Simulation summary

At the DFT-HSE06 level, hexagonal YPd2Al (P63/mmc) (remark: without LO-TO splitting) shows a highest Γ-point phonon frequency of 281 cm-1. According to DFT-PBEsol, tetragonal TaAu (P4/nmm) (using the TaPt cell parameters) (remark: without LO-TO splitting) has a highest Γ-point phonon frequency of 161 cm-1. At the rVV10 level, monoclinic MnAsS4 (C2/m) (remark: without LO-TO splitting) shows a highest Γ-point phonon frequency of 343 cm-1. At the DFT-PBEsol level, orthorhombic NbTaWMo (Cmm2) (remark: without LO-TO splitting) shows a highest Γ-point phonon frequency of 235 cm-1.